HSE06 gives CsAlTe2 in C2/c a hole mass (harmonic mean over directions) of 0.969 m_e.
PBEsol gives AuBaSn3 in No. 107 a phonon-limited resistivity at 300 K of 20 μΩ cm.
r2SCAN predicts that Ga2SbSe in No. 123 (remark: doubtful) has a lowest optical phonon at the zone centre (negative if imaginary) of -81.86 cm⁻¹.
PET-OMat-S (machine-learned potential) predicts that Cl6KRe in No. 148 (remark: doubtful: it relaxed to a cell whose proportions differ from the given one's by over 8%; without LO-TO splitting) has a highest zone-center phonon of 362 cm⁻¹.
MACE-MPA-0 (machine-learned potential) gives In5P2AsN2 in R3m a formation energy of 0.0 eV per atom.
BEEF-vdW predicts that Mo2Ru4CuAl in R-3m has a density of states within about 0.2 eV of the Fermi level of 0.297 states/eV per atom.
DSH gives AlB2GaN4 in No. 160 a theoretical smallest direct gap of 5.728 eV.
r²SCAN+D3(BJ)-ATM predicts that C7Ge5Ti2 in No. 160 ((0001) biaxial strain, ε = +2.4%) has a volume of 13 Å³ per atom.